First-principles data

Within LDA, the thallium gallium chloride TlGaCl6 in C2 is found to have an enthalpy of formation of -1.10 eV per atom.

Within r2SCAN, intermetallic Mn2IrNi3Ga2 in P-4m2 is found to have an enthalpy of formation of -0.43 eV per atom.

Within HSE06, the potassium chromium selenide K2CrSe2 in Ibam (remark: not the ground state; doubtful: it relaxed to a cell whose proportions differ from the given one's by over 8%) is found to have a calculated band gap of 1.14 eV.

LuZrSbO6 in P312 (on the lattice of LaZrSbO6) was studied in HSE06, where its calculated direct band gap equals 4.553 eV.

ZnSnSeTe in P3m1 was studied in rVV10, where its enthalpy of formation equals -0.33 eV per atom.

Within LDA, SnSi4C in P3m1 is found to have a DOS near EF (about ±0.4 eV) of 0.249 states/eV per atom.

Within SCAN+rVV10, Nb2VSi2 in P4/mbm (remark: doubtful: it includes the strain energy of another functional's geometry) is found to have an enthalpy of formation of -0.64 eV per atom.

Ti2Fe2Ir2AlGa in P-4m2 was studied in LDA (remark: doubtful: it includes the strain energy of another functional's geometry), where its enthalpy of formation equals -0.78 eV per atom.